crystal; space group; case; theory; remark; result
tetragonal Nd2Bi3SbO8I2; I4mm, No. 107; -; SevenNet-0 (machine-learned potential); -; formation energy -2.0 eV per atom
monoclinic IrCo2Cu2Al5; C2/m, No. 12; Si replacing Al (Si_Al) (next to 3 Al, 3 Co, 3 Cu and 2 Ir), 1 of 15 replaced; DFT (r2SCAN); -; density of states within about 0.4 eV of the Fermi energy 0.419 states/eV per atom
orthorhombic TaW3(010) surface; Immm, No. 71; film thickness 9.0 Å; HISS; -; vacuum work function 4.9 eV
cubic tungsten dioxide (WO2); Fm-3m, No. 225; (110) surface, film thickness 3.5 Å; OFR2; doubtful: it includes the strain energy of another functional's geometry; surface energy per unit area 1.0 J/m²
triclinic thallium tin trichloride (TlSnCl3); P-1, No. 2; Ga replacing Sn (Ga_Sn), 1 of 6 replaced; r2SCAN+rVV10; -; "net spin magnetization integrated over the cell 0.999 Bohr magnetons; largest atomic spin magnetic moment 0.386 Bohr magnetons"
Pb2CN2BrCl; Cm; -; SG4; -; "directionally averaged hole effective mass (harmonic mean) 0.621 mₑ; highest Γ-point phonon frequency of the simulation cell 1987 cm⁻¹; energy of mixing ΔE_mix (reference states: Pb2CN2Cl2 and Pb2CN2Br2, both in space group C2/m) 2.518 meV per atom"
trigonal ScTiSnN; P-3m1, No. 164; C replacing N (C_N) (next to 6 Ti), 1 of 8 replaced; DFT (PBEsol); -; density of states within about 0.4 eV of the Fermi energy 0.483 states/eV per atom
Sc5Se4S; Immm; neutral Sc vacancy (site 3 of 3), 30-atom cell; DFT (PBEsol); -; density of states within about 0.4 eV of the Fermi energy 0.543 states/eV per atom
Ca2MgRh3; -; thin film exposing the (10-10) face, roughly 10 angstroms thick, using the ordered phase's crystallographic axes, outermost calcium atoms replaced by lanthanum; hybrid DFT (HSE06); -; vacuum work function 2.7 eV
trigonal V2W6CN7; P3m1, No. 156; -; DFT (PBEsol); -; bulk modulus K 391 GPa
monoclinic Hf2TeSH2Br2; Pm, No. 6; -; HSE06+D3; -; computed electronic band gap 2.3 eV
tetragonal Nb2MoSi2; P4/mbm, No. 127; W replacing Mo (W_Mo), 1 of 6 replaced; AM05; doubtful: it includes the strain energy of another functional's geometry; substitution energy E_sub 0.3 eV
rhombohedral La8AsTe4S3; R-3m, No. 166; neutral Te-on-S antisite defect (Te_S), 32 atoms per supercell, pure elements as reference; rev-vdW-DF2; doubtful: it includes the strain energy of another functional's geometry; defect formation enthalpy ΔH_f 1.7 eV
K3HWOS4; Pmn21; -; TM; -; "computed widest band gap in the vicinity of the Fermi level 2.464 eV; computed energy gap between occupied and unoccupied states 2.464 eV"
monoclinic Pb3SSeTe(010) surface; P21/m, No. 11; film thickness 8.7 Å; WC; doubtful: it includes the strain energy of another functional's geometry; surface energy per unit area 0.4 J/m²
HoAu2Si2; I4/mmm; (100) surface, 8.5 Å film; DFT (PBEsol); -; "⟨d_NN⟩ 2.549 Å; geometric slab thickness excluding atomic radii 6.638 Å; min. internuclear distance 2.318 Å"
Cu3AgMo2Te8; F222; -; r2SCAN+rVV10; -; energy of mixing ΔE_mix (reference states: Cu2MoTe4 and Ag2MoTe4, both in space group P-42m) 1.010 meV per atom
tetragonal Pd9CuBi2; P4/mmm, No. 123; -; optB88-vdW; -; density of states within about 0.4 eV of the Fermi energy 0.673 states/eV per atom
monoclinic MgTi5N6; C2/m, No. 12; Zr replacing Ti (Zr_Ti) (site 3 of 3), 1 of 15 replaced; DFT (r2SCAN); -; substitution energy E_sub 0.5 eV
monoclinic KHgC3N3S3; P21/m, No. 11; B replacing C (B_C) (site 3 of 3), 1 of 12 replaced; r2SCAN+rVV10; -; "net spin magnetization integrated over the cell 1 Bohr magnetons; largest atomic spin magnetic moment 0.351 Bohr magnetons"
monoclinic CaAuZn3; C2/c, No. 15; -; optB88-vdW; -; density of states within about 0.4 eV of the Fermi energy 0.442 states/eV per atom
tetragonal La2Pd2Sn(100) surface; P4/mbm, No. 127; film thickness 7.8 Å; hybrid DFT (HSE06); doubtful: it includes the strain energy of another functional's geometry; surface energy per unit area 1.1 J/m²
MgCo3Al2; -; (110) film, about 8 Å thick; PBEsol+DMFT; -; computed electronic band gap 0.0 eV
PtCu3; Pm-3m; Cr substituting for Pt, 1 in 8; AM05; doubtful: it includes the strain energy of another functional's geometry; substitution energy E_sub 1.6 eV